First-principles data

compound & symmetry & system & method & result \\
\hline
Sc₃TaO₇ & C222₁ & - & HSE06 & computed smallest valence-to-conduction band separation at the same k-point 5.22 eV \\
Mg₅Ga₇O₁₅(OH) & P1 & spin-restricted & r2SCAN & heat of formation -2.33 eV atom⁻¹ \\